Computed values

PBEsol gives monoclinic MoWSi4 [C2/m] (+2% strain along the [100] axis, no transverse cell relaxation) a calculated E_gap of 0.00 eV.
MACE-MPA-0 (machine-learned potential) gives trigonal Al3NPAs [P3m1] a VRH shear modulus G of 33.65 GPa, an E_VRH of 90.41 GPa, an elastic stiffness constant C11 of 127.5 GPa, an elastic stiffness constant C12 of 68.98 GPa, an elastic stiffness constant C13 of 69.17 GPa and an elastic stiffness constant C33 of 219.7 GPa.
HSE06@PBE predicts that monoclinic SnGe3Se4 [Pm] (-1.5% [010] uniaxial strain) has a calculated Eg^dir of 1.376 eV.
PBEsol predicts that trigonal YLaO3 [P-3m1] ((0001) plane strained biaxially by +1.5%) has a volume per atom of 14.8 Å³/atom.
SevenNet-0 (machine-learned potential) predicts that cubic Pb4C3Ge [P-43m] (remark: without LO-TO splitting) has a top zone-centre optical mode of 385 cm^-1.
PBE predicts that orthorhombic SnTiSr2O6 [Pmm2] has a calculated E_gap of 2.37 eV.
PBEsol gives RbWO3 [Pm-3m] a mass per unit volume of 8.457 g/cc, an average nearest-neighbor distance of 2.146 Å, a length of lattice vector a of 3.964 Å and a ⟨d⟩ from the Rb site to its 12 NNs of 2.803 Å.
PET-OMat-S (machine-learned potential) gives safflorite (CoAs2) [Pnnm] a total energy with respect to the P21/c structure of 22.12 meV atom⁻¹.